DFT results

* SnO2 (P42/mnm) with F on 1.04% of the O sites (5.7×10²⁰ cm⁻³), periodic array of neutral dopants, at the undoped r2SCAN lattice, no spin-orbit coupling: LAK on r2SCAN geometries (remark: not checked against measurements) root-mean-square matrix element for electron scattering by dopants, multiplied by the cell volume, at wavevector transfer 0.57 Å⁻¹ and 1.07 eV from the band edge 79 eV Å³
* InAs (F-43m) with S on 3.7% of the As sites (6.6×10²⁰ cm⁻³), periodic array of neutral dopants, at the undoped r2SCAN+rVV10 lattice, no spin-orbit coupling: r²SCAN (remark: not checked against measurements) root-mean-square matrix element for electron scattering by dopants, multiplied by the cell volume, at wavevector transfer 0.60 Å⁻¹ and 1.21 eV from the band edge 130 eV Å³
* Sc-doped In₂O₃ (Ia-3, 9.5×10²⁰ cm⁻³, 3.12% of In sites substituted), neutral dopant in a periodic supercell, site coordinated by 6 O, undoped r2SCAN lattice parameters, site symmetry 2, without SOC: LAK on r2SCAN geometries (remark: not checked against measurements; another form is close in energy, and other methods may prefer it) root-mean-square matrix element for electron scattering by dopants, multiplied by the cell volume, at wavevector transfer 0.62 Å⁻¹ and 1.21 eV from the band edge 52 eV Å³
* Fd-3m Si with [Sn_Si] = 1.5×10²¹ cm⁻³ (3.12% of lattice sites), periodically repeated neutral dopants, lattice constants fixed at the undoped r2SCAN values, no SOC: r²SCAN (remark: not checked against measurements) root-mean-square matrix element for electron scattering by dopants, multiplied by the cell volume, at wavevector transfer 1.15 Å⁻¹ and 0.13 eV from the band edge 15 eV Å³
* SnO₂:Ta (P42/mnm, 2.08% of Sn sites, [Ta] = 5.7×10²⁰ cm⁻³), periodically repeated neutral dopants, lattice constants fixed at the undoped r2SCAN values, no SOC: r²SCAN (remark: not checked against measurements) root-mean-square matrix element for electron scattering by dopants, multiplied by the cell volume, at wavevector transfer 0.57 Å⁻¹ and 1.07 eV from the band edge 47 eV Å³
* Fd-3m Ge with [Te_Ge] = 1.4×10²¹ cm⁻³ (3.12% of lattice sites), periodic arrangement of neutral dopant atoms, undoped bulk r2SCAN cell dimensions, without spin-orbit coupling, E_CBM evaluated at L: LAK on r2SCAN geometries (remark: not checked against measurements) root-mean-square matrix element for electron scattering by dopants, multiplied by the cell volume, at wavevector transfer 1.11 Å⁻¹ and 0.03 eV from the band edge 79 eV Å³
* P63mc 4H-SiC with 6.25% Ge occupancy of the Si sublattice (3.0×10²¹ cm⁻³), periodic neutral impurity centers of 3m symmetry, hexagonal site with a first shell of 4 C, pristine r2SCAN lattice vectors, non-SOC calculation: HSE06 on r2SCAN geometries (remark: not checked against measurements; another form is close in energy, and other methods may prefer it) root-mean-square matrix element for electron scattering by dopants, multiplied by the cell volume, at wavevector transfer 1.18 Å⁻¹ and 0.00 eV from the band edge 10 eV Å³
* bulk SiGe (F-43m) in which 0.926% of the germanium sites are occupied by phosphorus (impurity density 2.2×10²⁰ cm⁻³), atomically ordered alloy, neutral dopants on a regular lattice, r2SCAN cell of the dopant-free crystal, SOC off: r²SCAN (remark: not checked against measurements) root-mean-square matrix element for electron scattering by dopants, multiplied by the cell volume, at wavevector transfer 0.38 Å⁻¹ and 0.00 eV from the band edge 54 eV Å³
* F-43m 3C-SiC with Sb impurities filling 6.25% of the C sites (N_Sb = 3.0×10²¹ cm⁻³), periodically repeated neutral dopants, lattice constants fixed at the undoped r2SCAN values, no SOC: TASK on r2SCAN geometries (remark: not checked against measurements) root-mean-square matrix element for electron scattering by dopants, multiplied by the cell volume, at wavevector transfer 1.44 Å⁻¹ and 0.00 eV from the band edge 150 eV Å³
* InGaZnO4 (R3m) with Sn on 25% of the Ga sites (3.1×10²¹ cm⁻³), crystal with Ga and Zn in separate layers, periodic array of neutral dopants, at the undoped r2SCAN lattice, no spin-orbit coupling: LAK on r2SCAN geometries (remark: not checked against measurements) root-mean-square matrix element for electron scattering by dopants, multiplied by the cell volume, at wavevector transfer 1.12 Å⁻¹ and 2.69 eV from the band edge 94 eV Å³
* SnO₂ (P42/mnm) heavily doped with Si to 1.7×10²¹ cm⁻³ (6.25% substitution of Sn), periodically repeated neutral dopants, lattice constants fixed at the undoped r2SCAN values, no SOC: HSE06 on r2SCAN geometries (remark: not checked against measurements) root-mean-square matrix element for electron scattering by dopants, multiplied by the cell volume, at wavevector transfer 0.82 Å⁻¹ and 1.90 eV from the band edge 43 eV Å³
* GaN (P63mc) with Se on 1.39% of the N sites (6.1×10²⁰ cm⁻³), periodic array of neutral dopants, at the undoped r2SCAN lattice, no spin-orbit coupling: r²SCAN (remark: not checked against measurements) root-mean-square matrix element for electron scattering by dopants, multiplied by the cell volume, at wavevector transfer 0.40 Å⁻¹ and 0.65 eV from the band edge 78 eV Å³
* bulk InAs (F-43m) in which 1.56% of the arsenic sites are occupied by selenium (impurity density 2.8×10²⁰ cm⁻³), periodic impurity array (q = 0), undoped r2SCAN+rVV10 latt. params., w/o SOC: TASK on r2SCAN geometries (remark: not checked against measurements) root-mean-square matrix element for electron scattering by dopants, multiplied by the cell volume, at wavevector transfer 0.45 Å⁻¹ and 1.25 eV from the band edge 74 eV Å³
* 3C-SiC (F-43m) with N on 3.12% of the Si sites (1.5×10²¹ cm⁻³), periodic array of neutral dopants, at the undoped r2SCAN lattice, site symmetry 3m, no spin-orbit coupling: r²SCAN (remark: not checked against measurements) root-mean-square matrix element for electron scattering by dopants, multiplied by the cell volume, at wavevector transfer 1.44 Å⁻¹ and 0.00 eV from the band edge 24 eV Å³
* InGaZnO₄ in the R3m structure with 25% Sn occupancy of the In positions (dopant density 3.1×10²¹ cm⁻³), gallium and zinc occupying different crystal layers, neutral dopant superlattice, r2SCAN cell parameters of the undoped host, SOC excluded: HSE06 on r2SCAN geometries (remark: not checked against measurements) root-mean-square matrix element for electron scattering by dopants, multiplied by the cell volume, at wavevector transfer 1.12 Å⁻¹ and 2.69 eV from the band edge 38 eV Å³
* SiGe (F-43m) with Sn on 1.56% of the Ge sites (3.7×10²⁰ cm⁻³), ordered alloy, periodic array of neutral dopants, at the undoped r2SCAN lattice, no spin-orbit coupling: r²SCAN (remark: not checked against measurements) root-mean-square matrix element for electron scattering by dopants, multiplied by the cell volume, at wavevector transfer 0.57 Å⁻¹ and 0.04 eV from the band edge 12 eV Å³